Formula, Symmetry, Case, Theory, Remark, Result
amorphous 5:1:3 indium-gallium-zinc oxide, -, "O atom (neighbours Ga at 1.83 Å (which has 4 O), In at 2.07 Å (5 O), In at 2.18 Å (6 O)), defect-free, quenched sample 5, 1 eV broadening, energy scale calibrated to ZnO's measured peak", r2SCAN with a full core hole, not checked against measurements; a learned potential made the glass, O K-edge absorption cross section at the 1st of 2 peaks 1.17 Mb; absolute height of the 2nd of 2 peaks in the oxygen K-edge absorption spectrum 1.02 Mb
(111) face of bare nickel, -, "ordered monolayer of the carboxylic acid C13H10O2 (R-COOH → RCOO* + ½ H2, R = biphenyl-4-yl), 4.81 molecules per nm², 2 per cell", BEEF-vdW on rev-vdW-DF2 geometries, this kind of calculation missed its lab check; such changes were mostly too negative, WF shift vs. uncoated substrate -1.60 eV
(111) face of bare iridium, -, "ordered monolayer of the phosphonic acid C11H26NO3P (R-PO(OH)2 → RPO3H* + ½ H2, R = 11-aminoundecyl), 4.49 molecules per nm², 2 per cell", BEEF-vdW on rev-vdW-DF2 geometries, not checked against measurements, bare-substrate work function 5.72 eV
amorphous ternary oxide containing indium and zinc in a mole ratio of 2 to 1, -, "O atom (bonded to 3 In and 1 Zn; 2.99 Å from the defect) at two interstitial H from a split H2 (charge 0; as one H on metal and a hydroxyl; the metals nearest to either H are Zn at 1.6 Å, Zn at 2.4 Å, In at 2.5 Å, Zn at 2.6 Å and In at 2.7 Å)", HSE06 on r2SCAN geometries, "such values missed their lab check; a learned potential made the glass; the sign means little, as η is near 1", ¹⁷O quadrupole coupling C_Q (eQV_zz/h) -1.62 MHz
YCoSi2, Cmcm, "(011) top surface, current in that plane and perpendicular to [100], single crystal with fully diffuse surfaces", r2SCAN + a Boltzmann size-effect model, not checked against measurements; its bulk resistivity comes from a calculation that missed its lab check, resistivity at 295 K for a film thickness of 5 nm 113 micro-ohm cm; resistivity at 295 K for a film thickness of 10 nm 91.3 micro-ohm cm; resistivity at 295 K for a film thickness of 20 nm 80.5 micro-ohm cm
reaction Rh(acac)3* → Rh(acac)2* + acac* on Rh(111) precovered with 3.8 CO per nm², -, "1.57 nm² cell, acac: acetylacetonate", harmonic transition-state theory on optB88-vdW//rev-vdW-DF2, "the same calculation in rev-vdW-DF2 missed its lab check on clean surfaces' barriers; DFT didn't follow the whole path; may be too fast, as any rise to the separated fragments isn't counted", log10(kf/s⁻¹) at 200 °C 0.9; log10(kf/s⁻¹) at 300 °C 3.1; log10(kf/s⁻¹) at 400 °C 4.6
amorphous Ga2O3, -, "Ga atom (bonded to 4 O at 1.79 to 1.93 Å) (the lower in coupling of 2 such), defect-free, quenched sample 6", r2SCAN with semicore states, such values missed their lab check; a learned potential made the glass, nuclear quadrupole coupling constant C_Q of ⁷¹Ga -33.1 MHz
SiO2 on Si0.75Ge0.25(110) strained to Si, -, "Si dangling bond (backed by three Si, a centre of the Pb family) near the interface, 0.7 Å into the Si0.75Ge0.25 from interface 2, total charge 0, reaction: Si-H + HF → Si-F + H2", RPBE, one path at one site in one model; an end point may not be fully relaxed; the products have a lower arrangement; not checked against measurements, reverse energy barrier 1.26 eV; ΔE_rxn -0.10 eV
4H-SiC (0001) bearing a single OH on each uppermost Si atom, -, "ordered monolayer of the aminosilane C15H35NSi (O-H* + R-SiMe2(NMe2) → O-SiMe2R* + HNMe2, R = undecyl), 3.05 molecules per nm², 1 per cell", rev-vdW-DF2, "this kind of calculation missed its lab check; on the hexagonally stacked one of this polytype's two terraces; such changes were mostly too negative; the uncoated slab has two close forms, which differ in work function; the reference surface relaxed to a lower form", "surface-dipole contribution to the work function change on coating (vacuum-level step, no band bending) -0.57 eV"
reaction Hf(MeCp)2(NH)* → Hf(MeCp)2* + NH* on Hf/N-terminated HfN(100), -, -, rev-vdW-DF2, "the barrier may be far too high, as the path may not begin at the reactant's lowest pose", "r(Hf···N) of the scissile bond in the transition structure 3.26 Å; imaginary frequency of the transition state (magnitude, rigid slab) 145 cm⁻¹; Bader charge on the adsorbate in the transition state (net) -1.00 e; ZPE difference between transition state and initial state 0.06 eV"
"AlN(0001), with three F for every four top Al atoms", -, "C atom (bonded to 3 H and Si, and to Al of the surface; one of 2 alike) of intact adsorbed SiMe3Cl, coverage 1.00 per nm²", r2SCAN ΔSCF on r2SCAN+rVV10 geometries, "not checked against measurements; the slab has an unscreened polarization field; at best metastable, as a reacted form is lower; a bond of the surface opens", C 1s core-electron binding energy shift (ΔCEBE) from the C site with 3 H and one Si as bonded neighbours in an isolated SiMe3Cl molecule 0.65 eV; ΔBE_initial(C 1s) vs. C bonded to 3 H and Si in gas-phase SiMe3Cl 2.16 eV; final-state effect in the C 1s core-level binding energy shift with respect to C coordinated to 3 H and Si in gas-phase TMCS -1.51 eV
clean TiN(100), -, "surface Ti atom (bonded to 5 N, and to Si of the adsorbate; 0.1 Å below the adsorbate-free surface's top heavy atom) beside reacted SiI4 (split into I3Si (on Ti) and I (on Ti)), coverage 0.86 per nm²", r2SCAN+rVV10, other products may be lower, minimum Ti–N bond length 2.08 Å; max. Ti-N bond distance 2.15 Å; titanium–silicon bond distance to the adsorbate 2.62 Å
bare β-Si3N4(0001), -, "C atom (bonded to 3 H and N; one of 6 alike) of intact adsorbed SiH(NMe2)3, coverage 0.67 per nm²", PBEsol ΔSCF on r2SCAN+rVV10 geometries, "not checked against measurements; the surface is metastable, as it has a lower form; at best metastable, as a reacted form is lower", C 1s core-level shift relative to C bonded to 3 H and N in gas-phase SiH(NMe2)3 0.44 eV
sixfold-coordinated site on the α-AlF3 (01-12) surface, -, "reaction Al* + 3 F* + 3 Hacnac(g) → Al vacancy + Al(acnac)3(g) + 3 HF(g) (acnac = 4-iminopent-2-en-2-olate) at a top Al atom (originally bonded to 6 F), 1.92 nm² cell", HSE06-D3(BJ)//r2SCAN+rVV10, r2SCAN+rVV10 missed its lab check on which materials etch, overall energy of reaction per atom etched 4.85 eV
amorphous ternary oxide containing gallium and zinc in a mole ratio of 1 to 5, -, "O atom (bonded to 1 Ga and 3 Zn; 4.00 Å from the defect) at interstitial H (charge -1; as H on metal; nearest metals Zn at 1.7 Å, Zn at 1.7 Å, Zn at 2.2 Å, Zn at 2.8 Å and Zn at 3.4 Å)", HSE06 on r2SCAN geometries, such values missed their lab check; a learned potential made the glass; usually not the lowest form at this charge, ¹⁷O quadrupole coupling C_Q (eQV_zz/h) 1.71 MHz
oxygen vacancy near the interface of silicon (001) with HfSiO4, -, "7.4 Å into the amorphous HfSiO4 from interface 2, the lower (001) face of Si against HfSiO4, at a site bonded to 1 Hf + 1 Si", HSE, one site in one model; not converged with the cell's size; a lower structure may be missing; this method missed its lab check, "Et − Ev (+2/0), Si 0.29 eV; (+2/0) charge transition level below the CBM of Si 0.84 eV; trap energy ET − EV for the +2/0 transition, with respect to the a-HfSiO4 valence band 3.43 eV; (+2/0) charge transition level below the CBM of amorphous HfSiO4 2.47 eV"
the aqueous cleavage of the Si-N bond of Si(OH)3-NH2 (a cluster model of silicon nitride) by F⁻ with NH4⁺, -, "3 further explicit waters, etchant at 1 mol/L, its parts already together, an alternative to the lowest path found, associative path", r2SCAN-D4/SMD//B3LYP-D4, this method missed its lab check; ωB97M-V's Si-N barriers are far below those from measured etch rates, maximum Gibbs energy rise from the reactants or any minimum to a later transition state at 25 °C 38.6 kJ/mol
"hydroxylated (111) surface of MgO bearing 13.1 bridging OH groups per nm², following uptake of 4.4 HCl molecules per nm²", -, "reaction HCl(g) → HCl(surface, split or whole), 0.92 nm² cell", RPBE//r2SCAN+rVV10, "not checked against measurements; a rebuilt layer, which a real surface needn't reach", mean reaction energy between zero coverage and this coverage -0.37 eV; mean energy of reaction for raising the coverage from 2.2 per nm² to this value -0.22 eV
quartz (SiO2), P3_221, "complex formed by C at the O position and F at the O position (CO–FO), net spin 1 μB at charge +2 and 0 μB at charge +1, in a metastable form at charge +1", HISS, one charge is never the lowest (negative U); a lower electronic state was found; the pair isn't bound at some charges; one vibration describes it poorly; such values missed their lab check, "Huang–Rhys factor on the q = +2 potential energy surface, starting from the q = +1 structure 46; ħω_eff, charge state q = +2, along the +2/+1 configuration coordinate 48 meV; Huang–Rhys factor on the q = +1 potential energy surface, starting from the q = +2 structure 59; ħω_eff, charge state q = +1, along the +2/+1 configuration coordinate 37 meV; emission bandwidth at 0 K for electron capture by a center of charge +2 0.57 eV; free-to-bound emission linewidth at 0 K (hole capture in charge state +1) 0.49 eV"
Ga-doped polar orthorhombic ZrO2 (Pca2₁) with Ga on 6.25% of cation sites and charge-compensating vacancies on 1.56% of O sites, -, "clamped to the polar phase's (111) plane at +1% biaxial strain, in its own lowest orientation, one quasi-random Zr30Ga2O63 cell", r2SCAN+rVV10, -, average Bader charge per Ga atom 2.00 e; average Bader charge per Zr atom 2.69 e; average Bader charge per O atom -1.34 e
Ge adatom on free-standing monolayer 2H-MoSe2, -, -, rev-vdW-DF2, not checked against measurements, formation energy when neutral (from diamond-structure Ge) 2.60 eV
solid V(C9H18N)4 (C9H18N has SMILES CC(C)(C)C(=[N-])C(C)(C)C), -, "molecular crystal, space group Pnna, 4 formula units per primitive cell", rev-vdW-DF2, -, "density ρ 1.071 g cm⁻³; smallest of the lattice parameters a, b and c 15.020 Å; length of the second-longest crystallographic axis 15.374 Å; largest unit cell dimension 16.440 Å"
"InGaZnO4:As (R3m, 11.1% substitution on the Ga site, [As] = 1.4×10²¹ cm⁻³)", -, "crystal with Ga and Zn in separate layers, periodic array of neutral dopants, at the undoped r2SCAN lattice, site symmetry m, no spin-orbit coupling", TASK on r2SCAN geometries, "not checked against measurements; another form is close in energy, and other methods may prefer it", calculated in-gap impurity band centroid above the valence band edge 1.37 eV; calculated energy of the in-gap impurity band bottom with respect to the valence band edge 1.10 eV; calculated E_max(in-gap impurity band) − Ev 1.44 eV; electron filling of the in-gap dopant band 100 %; percentage arsenic character of the dopant-induced band in the gap 25 %; proportion of the impurity-induced gap states on the arsenic atom's nearest neighbours 57 %
splitting of the Ge-Ge bond by HF under aqueous conditions in the GeH2(GeH3)-GeH3 cluster representing germanium, -, "6 further explicit waters, etchant at 1 mol/L, direct path with no adduct", ωB97M-V/C-PCM//B3LYP-D4, this method missed its lab check; ωB97M-V's barriers for Ge and SiGe are far above those from measured etch rates, maximum Gibbs energy rise from the reactants or any minimum to a later transition state at 25 °C 166.7 kJ/mol; log10 of the Eyring rate constant per bond (s⁻¹) at 25 °C and 1 M etchant -16.4